According to r²SCAN on HSE06 geometries, a substitutional Os impurity at the Ga site (OsGa) in wurtzite GaN (charge 0, spin 1/2, about Cs symmetry, nucleus: Ga with 4 N at 1.95 to 1.96 Å, 3.19 Å from the atom with the most spin, mean of 2 alike) has a C<sub>Q</sub>(⁶⁹Ga) of -3.11 MHz and a net spin within the atom's Voronoi cell of 0.005 electrons.